Within HSEsol, tetragonal LaRuNAs in P4/nmm is found to have a theoretical band gap of 0.00 eV.

Within DFT-HSE06, a (001)-oriented slab of KNaZnSe₂ (≈8-Å-thick layer, indices in the ordered crystal's lattice basis) is found to have a theoretical smallest direct gap of 2.880 eV.

Within DFT-PBEsol, the (010) surface of monoclinic K₂SrZn₂S₄ in C2/m (thickness t = 4.0 Å) is found to have a surface energy of 0.38 J/m2.

Within HSE03, the Ag_Au⁰ defect (site 2 of 3) in tetragonal Ba₂Au₄AgSi₃ in P-4m2 (calculated in a cell of 30 atoms) is found to have a density of states within about 0.4 eV of the Fermi level of 0.354 states/eV per atom.

The W_V defect in zircon-type bismuth orthovanadate (sublattice concentration 1/6) was studied in HLE17, where its net spin moment of the cell equals 0.990 μB and its largest spin moment on one atom equals 0.517 μB.

hexagonal W₆CoNi₃Al₆ in P-6 was studied in SOGGA, where its density of states within about 0.4 eV of the Fermi level equals 0.815 states/eV per atom.

Within DFT-HSE06, the P_Ag⁰ defect in hexagonal Ca₂AgZn₂P₃ in P6₃/mmc (calculated in a cell of 48 atoms) is found to have a theoretical gap between filled and empty levels of 0.064 eV.

Within r2SCAN+rVV10, the Hg_Cu defect in orthorhombic YCuO₃ in Pbcm (sublattice concentration 1/8) (remark: doubtful) is found to have a theoretical widest gap near the Fermi level of 0.623 eV.

Within DFT-r2SCAN, the Pb_Ag defect (site 6 of 7) in monoclinic Pd₅Ag₇Sn₃Sb in Pm (sublattice concentration 1/14) is found to have a density of states within about 0.4 eV of the Fermi level of 0.352 states/eV per atom.

A (0001) film of VSn2 (about 7 Å thick, with Al for the outermost Sn) was studied in DFT-r2SCAN (remark: doubtful), where its work function equals 4.35 eV.

Within DD-r2SCANH, Gd substituting for La (site 3 of 3) in La4Cu4O4SSe3 in P4mm (1 in 8) is found to have a theoretical widest gap near the Fermi level of 2.933 eV, a theoretical gap between filled and empty levels of 2.933 eV, a net spin moment of the cell of 7 μB and a largest spin moment on one atom of 6.937 μB.

tetragonal Ta₂Ru₃Al in P4/mmm was studied in DFT-PBEsol, where its volume equals 14.7 Å³/atom.

The Ge_Si defect (4-fold site) in orthorhombic Ca₂Ni₄AlSi₃ in C222 (sublattice concentration 1/9) was studied in DFT-PBEsol, where its density of states within about 0.4 eV of the Fermi level equals 0.620 states/eV per atom.

The (010) surface of orthorhombic TiTaMo₄ in Cmmm (thickness t = 19.1 Å) was studied in EAM (force field), where its surface energy equals 2.46 J/m2.

Within r2SCAN+SOC, the (11-20) surface of hexagonal PtAu₃ in P-6m2 (thickness t = 8.4 Å) (remark: doubtful: it includes the strain energy of another functional's geometry) is found to have a surface energy of 1.29 J/m2.

The (110) surface of cubic MgZrRhIn in F-43m (thickness t = 11.6 Å) was studied in DFT-HSE06 (remark: doubtful: it includes the strain energy of another functional's geometry), where its surface energy equals 1.54 J/m2.

Within DFT (LDA), the Si_Mn⁰ defect in orthorhombic MnAlSi in Pnma (24-atom host supercell, chemical potentials taken from the elemental phases) (remark: doubtful: it includes the strain energy of another functional's geometry) is found to have a defect formation energy of 4.28 eV.

monoclinic ordered Bi₂S₀.₅Se₀.₅Te₂ in Cm was studied in r2SCAN+D3(BJ), where its density equals 7.504 g/cm³, its mean distance to the nearest neighbour equals 2.972 Å, its lattice constant a equals 20.36 Å, its lattice constant b equals 4.294 Å, its lattice constant c equals 7.433 Å and its β of the conventional cell equals 97.05 °.

Within PET-OMat-S (machine-learned potential), the Cu_Ag defect in monoclinic RhCo₃PtAg in Cm (sublattice concentration 1/6) is found to have a substitution energy of -0.53 eV.

Within DFT-PBEsol, a neutral Ir vacancy in IrPt7 in Fm-3m (32-atom cell, Pt-rich) is found to have a defect formation energy of 1.26 eV.

The Brᵢ⁰ defect in orthorhombic CsSn₂Br₅ in Fmmm (calculated in a cell of 32 atoms) was studied in DFT-r2SCAN, where its largest shift of a host atom equals 1.050 Å.

The (100) surface of monoclinic bismuth oxyselenide in C2/c (thickness t = 12.4 Å) was studied in HISS+SOC, where its theoretical smallest direct gap equals 2.269 eV.

Within r2SCAN+rVV10, the (010) surface of monoclinic ordered Hg₀.₂Zn₀.₈Se₀.₂Te₀.₈ in Cm (thickness t = 8.6 Å) is found to have an ionization energy of 5.49 eV.

Within DFT-r2SCAN, the Ni_Fe defect in cubic barium iron tantalate in Fm-3m (sublattice concentration 1/4) (remark: not the ground state) is found to have a substitution energy of 2.15 eV.